DFT results

H2* → 2 H* on CH2CHCH2-precovered Ir(211) (1.8 CH2CHCH2/nm²), 1.09 nm² cell | rev-vdW-DF2 (remark: this method missed its lab check on clean surfaces' barriers; the saddle is mainly another motion than the bond's breaking; the clean surface's value is doubtful) | change in transition-state energy from the clean surface, with both energies relative to the gas: 0.08 eV
RuOF4* + Si* → RuOF3* + SiF* on Ru(0001) predosed to 11.8 Si per nm², 1.02 nm² cell | r²SCAN+rVV10//rev-vdW-DF2 (remark: the same calculation in rev-vdW-DF2 missed its lab check on clean surfaces' barriers; the layer has a lower arrangement that the search missed; the barrier may be too high, as the path starts above the reactants' lowest state; the surface itself rearranges; the layer rearranges into a higher form than its reference, and a lower one may exist; only an estimate, as no saddle converged) | change in transition-state energy from the clean surface, with both energies relative to the gas: -1.28 eV
MoCl5* + Al* → MoCl4* + AlCl* on Mo(110) predosed to 14.3 Al per nm², 1.12 nm² cell | RPBE//rev-vdW-DF2 (remark: a lower path, on which other bonds change too, may exist; the clean surface's value is doubtful) | change in transition-state energy from the clean surface, with both energies relative to the gas: 2.20 eV
dissociation of adsorbed H2O2 into 2 adsorbed OH on Rh(111) with 3.0 preadsorbed PF3 per nm², 1.01 nm² cell | RPBE//rev-vdW-DF2 (remark: the clean surface's value is doubtful) | change in transition-state energy from the clean surface, with both energies relative to the gas: 0.18 eV